Simulation summary

When VPb (space group P2_13) is calculated with HSE06 (remark: doubtful: the cell is unstable against strain in DFT), the elastic constant C11 is 105.9 GPa, the elastic constant C12 is 121.5 GPa and the elastic constant C44 is -253.8 GPa.
We ran PET-OMat-S (machine-learned potential) on FeCoCd (space group P6_3/mmc) and found that its elastic constant C11 is -183.5 GPa, its elastic constant C12 is 512.8 GPa, its elastic constant C13 is 35.46 GPa, its elastic constant C33 is 295.9 GPa and its elastic constant C44 is 7.80 GPa.
When Sr2ZnO3 (space group P-3m1) is calculated with rigid-ion Morse (force field) (remark: doubtful: the cell is unstable against strain in DFT), the elastic constant C11 is 86.18 GPa, the elastic constant C12 is 110.9 GPa, the elastic constant C13 is 65.77 GPa, the elastic constant C33 is 180.0 GPa and the elastic constant C44 is 55.83 GPa.
We ran PBEsol on B4NPAs2 (space group P-4m2) (remark: doubtful: the cell is unstable against strain in DFT) and found that its elastic constant C11 is 387.6 GPa, its elastic constant C12 is 37.69 GPa, its elastic constant C13 is 92.45 GPa, its elastic constant C33 is 352.5 GPa and its elastic constant C44 is -451.4 GPa.
When WRuCu (space group I4mm) (cell parameters taken from NbRuCu) is calculated with MACE-MPA-0 (machine-learned potential), the elastic constant C11 is 112.5 GPa, the elastic constant C12 is 160.8 GPa, the elastic constant C13 is 106.0 GPa, the elastic constant C33 is 250.3 GPa and the elastic constant C44 is 75.61 GPa.
When B2 CoSi is calculated with SevenNet-l3i5 (machine-learned potential) (remark: doubtful: the cell is unstable against strain in DFT), the elastic constant C11 is 174.0 GPa, the elastic constant C12 is 211.3 GPa and the elastic constant C44 is 98.23 GPa.
When TiRh2Ga (space group Fm-3m) is calculated with r2SCAN (remark: doubtful: the cell is unstable against strain in DFT), the elastic constant C11 is 175.2 GPa, the elastic constant C12 is 236.8 GPa and the elastic constant C44 is 97.25 GPa.
When TaPt (space group Pm-3m) (cell parameters taken from TaCo) is calculated with MACE-MPA-0 (machine-learned potential), the elastic constant C11 is 288.9 GPa, the elastic constant C12 is 570.4 GPa and the elastic constant C44 is 183.2 GPa.